Simulation summary

crystal, space group, case, functional, remark, first-inflection energy of the carbon K absorption edge with a full 1s core hole [eV], full-core-hole first-peak position in C 1s XAS [eV], photon energy of the most intense C 1s NEXAFS resonance with a full core hole [eV]
Cr3AlC2, P63/mmc, "element: C, hole: whole", "r2SCAN, with a whole hole", may be 1 to 2 eV off in a magnet with no gap, 282.2, 285.3, 285.3